Calculated properties

HSE06 gives the point defect $\mathrm{Zn_{i}}$ in corundum-type gallia (q = +2) a d_Zn–O (6 nearest O) of 2.04 Å, a Zn–O bond-stretching force constant (6 nearest O neighbours) of 4.5 eV/Å², a d_Zn–Ga (2 nearest Ga) of 2.35 Å and a Zn–Ga bond-stretching force constant (2 nearest Ga neighbours) of 8.7 eV/Å².